DFT results

## AlB2 (P6/mmm), dilute Nb solute on Al's site
r2SCAN results
remark: with a chemical potential of 0.0 eV for the replaced atom
solution energy referenced to the solute's elemental chemical potential: -1.54 eV